Simulation summary

Sn4SSe2Te (Cmmm) was studied in PBEsol, where its formation enthalpy equals -0.40 eV/atom.
Within PBEsol, LaCoAl5 (No. 123) (under 4.5 GPa) is found to have a frequency of the lowest Γ-point optical mode (negative values denote imaginary frequencies) of 150.0 1/cm.
Within WC, GeSi2 (P3m1) is found to have a mean atomic volume of 21.0 Å³ per atom.
Cd2La3In (No. 123) was studied in r²SCAN, where its formation enthalpy equals -0.46 eV/atom.